{"compound": "PbZn2PI3", "space_group": "Amm2", "method": "HSE06", "computed Eg [eV]": 1.45}